Computed values

protolytic elimination of CH3CHCH2 from Rh(CH2CHCH2)3 + HBr to form Rh(CH2CHCH2)2Br in the gas phase / ωB97X-D3(BJ) / reacting Rh-C bond length in reactant 1: 2.13 Å / Rh–C Mayer bond order in the first reactant (reacting bond): 1.77 / Hirshfeld charge of Rh in the first reactant: 0.39 e / H–Br bond length (reacting bond, second reactant): 1.42 Å / H–Br Mayer bond order in the second reactant (reacting bond): 0.99
gas-phase protonolysis CpRh(CO)2 + HBr → RhBr(CO)2 + CpH / ωB97X-D3(BJ) / reacting Rh-C bond length in reactant 1: 2.23 Å / Rh–C Mayer bond order in the first reactant (reacting bond): 1.68 / Hirshfeld charge of Rh in the first reactant: 0.21 e / H–Br bond length (reacting bond, second reactant): 1.42 Å / H–Br Mayer bond order in the second reactant (reacting bond): 0.99
the transition state of the gas-phase protolysis Rh(CH2CHCHCH2)Cp + HI → Rh(CH2CHCHCH2)I + CpH, singlet path / ωB97X-D3(BJ) / length of the breaking Rh–C bond: 2.20 Å / Mayer bond order of the breaking Rh–C bond: 1.89 / length of the breaking H–I bond: 2.32 Å / Mayer bond order of the breaking H–I bond: 0.34 / Rh-I distance (forming bond): 3.88 Å / Mayer bond order of the forming Rh-I bond: 0.07
transition state of the gas-phase protolysis Rh(EtCp)(chd) + HCOOH → Rh(HCOO)(chd) + EtCpH, singlet path; EtCpH: 1-ethylcyclopentadiene, chd: 1,3-cyclohexadiene / ωB97X-D3(BJ) / length of the breaking Rh–C bond: 2.27 Å / Mayer bond order of the breaking Rh–C bond: 0.77 / length of the breaking H–O bond: 1.24 Å / Mayer bond order of the breaking H–O bond: 0.45 / Rh-O distance (forming bond): 2.15 Å / Mayer bond order of the forming Rh-O bond: 0.31